ruthenium thermal ALD on Ru(0001), precursor RuH2(PF3)4, second reactant O3, third reactant H2, doses: 10 Pa for 2 s then 100 Pa for 10 s then 100 Pa for 10 s, with 5 s purges / a mean-field microkinetic model on rev-vdW-DF2 (worse than guessing on published processes) (remark: this model missed its lab check; no growth of Ru, with solid RuO2 favoured; that may be false, as this functional puts deposition too far uphill; not yet steady) / net Ru growth per cycle (100 °C): 0.10 atoms/nm²